pristine copper (100) substrate, surface Cu atom (bonded to 8 Cu, and to C of the adsorbate; 0.1 Å above the adsorbate-free surface's top heavy atom; one of 2 alike) beside reacted InMe3 (split into CH3In (on Cu) and 2 × CH3 (on Cu)), θ = 0.99 nm⁻²; r2SCAN+rVV10 (remark: other products may be lower); shortest Cu–Cu bond length: 2.43 Å; Cu-Cu bond length (max): 2.57 Å; surface–adsorbate Cu–C bond length: 2.18 Å